First-principles data

When fluorine substituting for oxygen in amorphous InGaZnO<sub>4</sub> with a low density of 5.53 g/cm³ (where the host O had bonds of 1.90, 2.02, 2.11 and 2.12 Å to Ga, Zn, In and Zn, respectively) is calculated with DD-PBE0 (remark: a learned potential made the glass; not checked against measurements; one site in one model; one of its charges may have a lower form; the ion has left its site, so it's more like an interstitial near a neutral vacancy; it settled at another place or with other bonds; includes a lasting rearrangement of the glass), the transition level below conduction band (+1/-1) is -0.08 eV.
When H interstitial in amorphous In-Hf-Zn-O (In:Hf:Zn = 3:1:2) (independent structural model 3 with 145 atoms) is calculated with DD-PBE0 (remark: a learned potential made the glass; not checked against measurements), the transition level below conduction band (+1/-1, between each charge's most stable site, counting only the hydride at -1) is -0.35 eV and the transition level below conduction band (+1/-1, between each charge's most stable site) is -0.03 eV.
When C in an interstitial position (C<sub>i</sub>) in 2H-molybdenum disulfide is calculated with DFT-HSE06 (remark: a lower state may be missing; this method missed its lab check), the transition level below conduction band (0/-1) is 0.61 eV.